Simulation summary

Q: What does transition-state theory on optB88-vdW//r2SCAN+rVV10 give for the reaction O-H* + Ru(EtCp)2 → O-Ru(EtCp)* + EtCpH (Ru(EtCp)2 = bis(ethylcyclopentadienyl)ruthenium) at a full inhibitor layer of HCOOH (bound by HCOOH + OH* → CHO2* + H2O; 4.1 per nm²), less one molecule per cell, on a-SiO2 (4.1 OH/nm²) (10 Pa gas pressure, 1.45 nm² cell) (remark: not checked against measurements; from a constrained structure, not a true saddle; one patch of a glass that a learned potential made; the slab has a lower form; with estimated vibrations)?
A: The log10(r_net / s⁻¹) per site at 150 °C, competing reactions neglected is -24.1, the log10(r_net / s⁻¹) per site at 250 °C, competing reactions neglected is -20.2 and the log10(r_net / s⁻¹) per site at 350 °C, competing reactions neglected is -17.4.